DFT results

We ran DFT-r2SCAN on an O atom (bonded to 4 In; 3.19 Å from the defect) at an O vacancy (charge 0; the missing O was bonded to 3 In and 1 Zn; nearest metals In at 1.2 Å, Zn at 2.1 Å, In at 2.3 Å, In at 3.1 Å and In at 3.2 Å) in non-crystalline In-Zn oxide of metal composition In:Zn = 1:2 (remark: such values missed their lab check; a learned potential made the glass; the structure isn't a minimum in HSE06) and found that its quadrupole coupling C_Q of ¹⁷O is 4.58 MHz and its field-gradient asymmetry η is 0.50.

When the reaction O-H* + HfCl4 → O-HfCl3* + HCl at a full inhibitor layer of 1,3-dimethylimidazol-2-ylidene (bound by IMe + H* → C5H9N2*; 0.7 per nm²) on amorphous SiO2 with 4.1×10¹⁴ OH/cm² (1.45 nm² surface unit cell, gas-phase pressure of 10 Pa) is calculated with transition-state theory on rev-vdW-DF2//r2SCAN+rVV10 (remark: not checked against measurements; one patch of a glass that a learned potential made; the slab has a lower form; with estimated vibrations), the Arrhenius activation energy of the reaction from the adsorbed state (250 °C) is 0.76 eV, the log10 of the rate constant of the reaction from the adsorbed state in s⁻¹ (250 °C) is 5.8, the log10 of the reverse rate constant in s⁻¹ (250 °C) is 9.2, the Arrhenius activation energy of desorption of the gaseous product (250 °C) is 0.29 eV, the log10 of the rate constant of desorption of the gaseous product in s⁻¹ (250 °C) is 12.8 and the log10 of the reaction probability per collision (250 °C) is 0.0.

When the aqueous species SnF2(OH)4²⁻ (octahedral, S = 0) is calculated with ωB97M-V/SMD//B3LYP-D4 with 12 explicit outer waters, the total intrinsic atomic orbital charge on the outer waters is -0.63 e.

We ran HSE06 (partly with r2SCAN force constants) + T-matrix and Boltzmann transport on Mo on In's site in bixbyite In2O3 [Ia-3] (C2-symmetric In site, charge +3, no free-carrier scattering, 1e20 defects/cm³) (remark: the same calculation in r2SCAN missed its lab check on dopants that give free carriers; the defect's scattering is probably a little low) and found that its lattice thermal conductivity at 200 K is 15.7 W/(m K), its lattice thermal conductivity at 400 K is 7.84 W/(m K) and its lattice thermal conductivity at 600 K is 5.55 W/(m K).

We ran r2SCAN-D4//PBE0-D3(BJ) on the gas-phase reaction Ni(dmap)2 → Ni(dmap) + dmap (dmap: 1-dimethylamino-2-propoxo) (remark: not checked against measurements; a ground state's spin is unsure) and found that its bond dissociation enthalpy at 298 K is 432.1 kJ/mol.

We ran DFT-HSE06 on polar orthorhombic (Pca21) ZrO2 with Y on 6.25% of the cation sites, Ga on 6.25% of the cation sites and compensating vacancies on 3.12% of the O sites (stress-free, one quasi-random Zr28Y2Ga2O62 cell) (remark: not checked against measurements; the polar phase is strongly distorted) and found that its calculated band gap (counting any defect levels) is 5.21 eV.

When the precomplex for the vapor-phase conversion of MoF6 and Si(NH2)4 into Mo(NHSi(NH2)3)F5 and HF (singlet; second reactant: a molecular model of an amino group; surface modeled: silicon nitride) is calculated with PBE0-D3(BJ)//ωB97X-D3(BJ) (remark: not checked against measurements), the enthalpy at 298 K relative to the separated reactants is -57.3 kJ/mol.

When wz-Al0.75Sc0.25N:Ca,Si with 2.08% Ca and 2.08% Si as percentages of all cation sites (zero stress, one Al34Sc12SiCaN48 special quasirandom structure (SQS)) is calculated with r2SCAN+rVV10 (remark: this method missed its lab check), the optical permittivity perpendicular to c is 4.82 and the optical permittivity along c is 5.02.

When an In atom (bonded to 6 O; to 5 O without the defect; 2.99 Å from the defect) at interstitial H (charge -1; as H on metal; nearest metals In at 1.8 Å, In at 2.0 Å, In at 2.9 Å, In at 3.0 Å and Ga at 3.0 Å) in amorphous In-Ga-Zn oxide (In:Ga:Zn = 4:1:1) is calculated with HSE06 on r2SCAN geometries (remark: such values missed their lab check, which had only other elements; a learned potential made the glass; usually not the lowest form at this charge), the quadrupole coupling C_Q of ¹¹⁵In is 258 MHz.

When gaseous Nb(OEt)4 (name: tetraethoxoniobium) is calculated with binary-encounter-Bethe (BEB) theory on Hartree-Fock orbitals with an ωB97M-V threshold (remark: not checked against measurements; Hartree-Fock's electronic state may differ from DFT's), the total electron-impact ionization cross section at 50 eV is 28.1 Å², the total electron-impact ionization cross section at 70 eV is 30.7 Å², the total electron-impact ionization cross section at 100 eV is 30.7 Å², the total electron-impact ionization cross section at 200 eV is 25.2 Å², the total electron-impact ionization cross section at 500 eV is 15.2 Å² and the total electron-impact ionization cross section at 1000 eV is 9.31 Å².

We ran HISS on Re on Zr's site in monoclinic ZrO2 [P21/c] (net spin 1 μB at charge +2 and 2 μB at charge +1) (remark: such barriers missed their lab check, and real ones can be far lower) and found that its classical capture barrier from the configuration-coordinate curves (electron capture at charge +2) is 1.70 eV and its Marcus capture barrier (electron capture at charge +2) is 1.80 eV.

When the reaction Si-N + HF → Si-F + H-N of one molecule with one Si-N bond in amorphous-phase Si3N4 (for cleavage of one 1.66 Å bond selected for a low transition-state energy, where the attacked Si has 4 N neighbors and the departing N has 3 Si neighbors, with angles of 113° and 121° to the bond at that N) is calculated with PBE0-D3(BJ) on r2SCAN+rVV10 geometries (remark: barely checked against measurements; a learned potential made the glass; probably about 0.2 eV too low, to judge by coupled cluster on molecules; the attacked bond doesn't fully break), the transition-state energy (relative to the free gas and the empty glass) is -0.21 eV and the activation barrier (from the molecule's lowest state beside the bond) is 0.31 eV.